monoclinic Li₂ThGeSe₄ (space group P2/m) by HSE06 → calculated VBM–CBM gap 1.6 eV
orthorhombic CaHN (space group Pnma), on the lattice of SrHN by r2SCAN → calculated VBM–CBM gap 2.3 eV
monoclinic K₂AcScSe₄ (space group P2/m) by r2SCAN → calculated VBM–CBM gap 2.1 eV
CdMg2S2Se (space group R3m) by HISS → calculated VBM–CBM gap 3.0 eV
trigonal RbScCdF₆ (space group P312) by PBEsol → calculated VBM–CBM gap 5.2 eV
InAl3PSb3 (space group R3m) by HSE06 → calculated VBM–CBM gap 1.0 eV
MgSc2ZrO6 (space group R3) by vdW-DF-C09 → calculated VBM–CBM gap 4.3 eV
orthorhombic PdAuAgIn (space group Pmmm), on the lattice of PdAuCuIn by HSEsol+SOC → calculated VBM–CBM gap 0.0 eV
cubic HfZn₃ (space group Pm-3m) by revTPSS → calculated VBM–CBM gap 0.0 eV
tetragonal ordered Mg₀.₆Zn₀.₄O (space group I4/mmm), +5.4% shear strain between [001] and [100] by LDA → calculated VBM–CBM gap 2.2 eV
CdO (space group R3m) by HSEsol → calculated VBM–CBM gap 0.9 eV [expt.: CdO (Fm-3m): optical gap 2.29 eV (polycrystal, direct, Burstein-shifted, electron concentration 0.9 to 1.6e20 cm-3, photocurrent quantum yield spectra)]
YKSTe (space group R3m) by HSE06 → calculated VBM–CBM gap 2.2 eV
rhombohedral Na₂SrGeBr₆ (space group R3), on the lattice of Na2SrSnBr6 by TPSSh → calculated VBM–CBM gap 4.4 eV
orthorhombic YCoAl₂ (space group Cmcm) by SG4 → calculated VBM–CBM gap 0.0 eV
orthorhombic Mg₃Co₂Cu (space group Cmmm) by r2SCAN+rVV10 → calculated VBM–CBM gap 0.0 eV
tetragonal InHf₄N₄ (space group I4/m) by HISS → calculated VBM–CBM gap 0.0 eV
orthorhombic CdAlAsO (space group Pca2₁) by PBEsol0 → calculated VBM–CBM gap 1.8 eV
tetragonal Li₃ReO₄ (space group I-42m) by GW (G0W0@r2SCAN) → calculated VBM–CBM gap 2.6 eV
MgAg2SnSSe3 (space group Cm) by M06-2X → calculated VBM–CBM gap 3.7 eV
Mg3Zn3HfO8 (space group C2/m) by DD-RSH-CAM → calculated VBM–CBM gap 5.6 eV
tetragonal In₂CdF₄ (space group I4/mmm), +2.4% biaxial strain in the (001) plane by HSE06 → calculated VBM–CBM gap 1.3 eV
trigonal ordered VS₀.₅SeTe₀.₅ (space group P3m1) by HISS → calculated VBM–CBM gap 0.0 eV
rhombohedral Co₃PdSi₄ (space group R3) by HSE06 → calculated VBM–CBM gap 0.0 eV
monoclinic ordered Mg₀.₇₅Zn₀.₂₅O (space group C2/m), at 3 GPa by PBEsol → calculated VBM–CBM gap 3.3 eV
tetragonal Ru₂NiPdP₂ (space group P-4m2) by r2SCAN → calculated VBM–CBM gap 0.0 eV
Mg2Sn4Te2SSe3 (space group Cm) by HSEsol (remark: doubtful: the k-points may have missed a band edge, or a crossing of bands) → calculated VBM–CBM gap 0.2 eV
YSc2InN4 (space group P4mm), +2.25% biaxial strain in the (001) plane by r2SCAN → calculated VBM–CBM gap 0.8 eV
monoclinic Y₂CuGa₃ (space group Cm) by LDA → calculated VBM–CBM gap 0.0 eV
monoclinic BaGeAs₂O₈ (space group C2/m), -2% biaxial strain in the (001) plane by evGW@r2SCAN → calculated VBM–CBM gap 7.0 eV
rhombohedral ordered Mg₀.₂Cd₀.₈Se₀.₂Te₀.₈ (space group R3m) by vdW-DF3-opt1 → calculated VBM–CBM gap 0.4 eV
Ru2Al3 (space group I4/mmm), +1.12% shear strain between [100] and [001] by PBEsol → calculated VBM–CBM gap 0.0 eV
tetragonal WPt₂Ni (space group P4/mmm) by WC → calculated VBM–CBM gap 0.0 eV